## hydrogenated amorphous silicon carbonitride (SiCN:H) with 39% H (modelled as Si36N22C28H54), reaction Si-C + NH3 → Si-NH2 + H-C of one molecule with one Si-C bond, at one 1.9 Å bond picked as typical, with the attacked Si bonded to 1 N and 3 C, and the leaving C to 1 H and 3 Si at angles of 104°, 110° and 121° to the bond, in the product
r2SCAN+rVV10 results
remark: the glass is a bond-switching model
internuclear distance r between the attacked silicon and the leaving carbon: 2.78 Å
distance between the attacked Si and the N of the molecule: 1.73 Å
distance between the attacking molecule's nitrogen and the transferring hydrogen: 2.63 Å
distance between the leaving C and the transferred H: 1.10 Å